Calculated properties

According to r²SCAN, CdZnSb3As (space group P41) has a lattice thermal conductivity in its best direction at 300 K by the Boltzmann equation in r2SCAN of 4.24 W/(m K).

At the r2SCAN+rVV10 level, PoTe (space group Fm-3m) shows a spin polarisation of the current, negative for the minority spin of 0.00 %, a root-mean-square Fermi velocity of 17.20 10⁵ m/s, a lowest plasma frequency of any direction of 11.28 eV, a resistivity times mean free path of 6.7 10⁻¹⁶ Ω m², a resistivity times mean free path, along the best axis of 6.7 10⁻¹⁶ Ω m² and a resistivity times mean free path, along the worst axis of 6.7 10⁻¹⁶ Ω m².

According to r2SCAN+rVV10, PbSn3Te4 (space group Pm-3m) has a net moment of 0.00 μB per atom.

According to r2SCAN+rVV10, Cs2In2Sb2I (space group Immm) has a shear modulus of 5 GPa and a Young's modulus of 14 GPa.

According to r²SCAN, Hf5Al6C9 (space group R-3m) has a resistivity times mean free path of 30.1 10⁻¹⁶ Ω m², a resistivity times mean free path, along the best axis of 20.2 10⁻¹⁶ Ω m² and a spin polarisation of the current, negative for the minority spin of 0.00 %.

According to HSEsol, Mg2TaCu3As4 (space group P-42m) has a volume of 20.1 Å³ per atom.

At the r²SCAN level, NaLiMg2Al(PO4)3 (space group Iba2) (remark: without LO-TO splitting) shows a top optical phonon of 1177 cm⁻¹.

At the r²SCAN level, C40 chromium disilicide (space group P6_222) shows an energy of formation of -0.25 eV per atom. Experimentally, it has a formation enthalpy of -23.1 kcal/mol (298 K).

According to r²SCAN, TbAu3In2 (space group P6_3/mmc) has a width of the hyperbolic range of photon energy of 0.06 eV, a chroma C* of 4, a lightness L* of 87, a redness a* of 3, a yellowness b* of -3 and a least plasma energy over polarisations of 2.56 eV.

At the r2SCAN+rVV10 level, (NO2)B2F7 (space group C2) shows a calculated band gap of 4.34 eV.

According to r²SCAN, the (113) surface plane of NbZn2Ga (space group P4_2/mmc) has a work function of 4.32 eV.

At the r²SCAN level, HfTi2TaN4 (space group C2/m) shows an energy of formation of -1.73 eV per atom.

At the r2SCAN+U level, Ba2CuO3 (space group Cmcm) shows a calculated height of the onset of absorption above the band gap of 0.01 eV, a birefringence at 589 nm of 1.424 and a refractive index at 589 nm of 2.47.

At the r²SCAN level, AgGa2AsS2 (space group I-4m2) shows a net moment of 0.00 μB per atom.

According to rev-vdW-DF2, KLiMgSbP (space group P4/nmm) has an energy of formation of -0.64 eV per atom.

According to r2SCANh, NaAsP2S6 (space group P1) has a volume of 24.3 Å³ per atom.